Calculated properties

Q: What does r2SCAN give for an O atom (bonded to 1 In, 1 Ga and 1 Zn; 3.79 Å from the defect) at an O vacancy (charge 0; the missing O was bonded to 2 In, 1 Ga and 1 Zn; nearest metals Ga at 2.0 Å, Zn at 2.5 Å, In at 2.6 Å, In at 2.9 Å and Zn at 3.3 Å) in low-density amorphous InGaZnO4 (4.75 g/cm³) (remark: such values missed their lab check; a learned potential made the glass)?
A: The ¹⁷O quadrupole coupling constant (C_Q) is 5.39 MHz and the asymmetry ηQ of the quadrupole coupling tensor is 0.18.